DFT results

Calculations on Y$_2$GeSiO$_7$ [Cm] (uniaxial strain ∥ [001]: +0.75%) with HSE06@PBE yield a calculated energy band gap of 6.17 eV.
With HSE06@PBE, we obtain for zinc-blende ZnS [F$\bar{4}$3m] (+3% equibiaxial strain in (001), other strain components zero) a calculated energy band gap of 3.03 eV. In the lab, unstrained ZnS (sphalerite, F-43m) shows a band gap of 3.6 eV (at Γ).
Calculations on SnGeSiN4 [Pm] with DFT (PBE) yield a calculated energy band gap of 1.50 eV.
With HSEsol, we obtain for Ba$_4$Zr$_2$SnPbO$_{12}$ [I4/mmm] (strained +2.25% in shear between [110] and [001]) a calculated energy band gap of 2.64 eV.